DFT results

[transition-state theory on rev-vdW-DF2//r2SCAN+rVV10] Ru(0001) (clean surface), reaction PhNMe2 → C8H10N* + H* (by C-H scission; PhNMe2 = N,N-dimethylaniline), 1.01 nm² cell, gas at 10 Pa (remark: this method missed its lab check on sticking probabilities; assumes that the H is carried off): log10(r_net / s⁻¹) per site at 150 °C, competing reactions neglected = 4.3, log10(r_net / s⁻¹) per site at 250 °C, competing reactions neglected = 4.3, log10(r_net / s⁻¹) per site at 350 °C, competing reactions neglected = 4.3, log10(r_net / s⁻¹) per site at 450 °C, competing reactions neglected = 4.3
[transition-state theory on r2SCAN+rVV10] dried amorphous SiO2, with strained, exposed Si and 1.4 free OH per nm², reaction O-H* + HfCl4 → O-HfCl3* + HCl at a full inhibitor layer of aniline (bound by aniline → C6H6N* + H*; 1.4 per nm²), 1.45 nm² cell, gas at 10 Pa (remark: not checked against measurements; one patch of a glass that a learned potential made; the slab has a lower form; with estimated vibrations): log10(r_net / s⁻¹) per site at 150 °C, competing reactions neglected = 4.1, log10(r_net / s⁻¹) per site at 250 °C, competing reactions neglected = 4.1, log10(r_net / s⁻¹) per site at 350 °C, competing reactions neglected = 3.8
[transition-state theory on r2SCAN+rVV10] W(110) (clean surface), reaction [C2H6N]* + Hf(OtBu)4 → OtBu* + [C2H6N]Hf(OtBu)3 (Hf(OtBu)4 = tetrakis(tert-butoxo)hafnium) at a full inhibitor layer of bis(dimethylamino)dimethylsilane (bound by SiMe2(NMe2)2 → SiC4H12N* + C2H6N*; 1.3 per nm²), 1.48 nm² cell, gas at 10 Pa (remark: not checked against measurements; from a constrained structure, not a true saddle; the final products' energy is unknown; with estimated vibrations): log10(r_net / s⁻¹) per site at 150 °C, competing reactions neglected = -47.8, log10(r_net / s⁻¹) per site at 250 °C, competing reactions neglected = -40.1, log10(r_net / s⁻¹) per site at 350 °C, competing reactions neglected = -34.8
[transition-state theory on ωB97M-V//r2SCAN+rVV10] amorphous Si₃N₄ with surface densities of 4.3 NH₂ and 4.3 NH per nm², reaction Ru(tmm)(CO)3 → Ru(tmm)(CO)2* + CO (Ru(tmm)(CO)3 = tricarbonyl(trimethylenemethane)ruthenium) at a full inhibitor layer of methanesulfonic acid (bound by MeSO3H + NH2* → CH3SO3* + NH3; 3.4 per nm²), less one molecule per cell,, 1.16 nm² cell, gas at 10 Pa (remark: not checked against measurements; an unconfirmed saddle; its edge-sharing tetrahedra may be unusually reactive; one patch of a glass that a learned potential made; the slab has a lower form; with estimated vibrations): log10(r_net / s⁻¹) per site at 150 °C, competing reactions neglected = -13.4, log10(r_net / s⁻¹) per site at 250 °C, competing reactions neglected = -10.9, log10(r_net / s⁻¹) per site at 350 °C, competing reactions neglected = -9.2
[transition-state theory on optB88-vdW//r2SCAN+rVV10] amorphous Al₂O₃ with 7.2 OH/nm², reaction O-H* + Ru(EtCp)2 → O-Ru(EtCp)* + EtCpH (Ru(EtCp)2 = bis(ethylcyclopentadienyl)ruthenium) at a full inhibitor layer of ethanol (bound by EtOH + OH* → C2H5O* + H2O; 5.4 per nm²), less one molecule per cell,, 1.11 nm² cell, gas at 10 Pa (remark: not checked against measurements; no saddle was found; one patch of a glass that a learned potential made; the products lie above the transition state; the slab has a lower form; with estimated vibrations): log10(r_net / s⁻¹) per site at 150 °C, competing reactions neglected = -18.6, log10(r_net / s⁻¹) per site at 250 °C, competing reactions neglected = -15.5, log10(r_net / s⁻¹) per site at 350 °C, competing reactions neglected = -13.4